DFT (LDA) run on CrAl12 in Im-3 finished: DOS within ~0.4 eV of E_F = 0.389 states/eV per atom
DFT (LDA) run on Nb2CN in #36, point defect As_N, 1 out of 8 finished: DOS within ~0.4 eV of E_F = 0.546 states/eV per atom
GW (G0W0@PBEsol) run on NaAgGa2Se4 in I-4 finished: calculated energy band gap = 1.92 eV
DFT-PBEsol run on Ta4RhCo in #124, (101) surface, 7.8 Å thick layer finished: DOS within ~0.2 eV of E_F = 1.080 states/eV per atom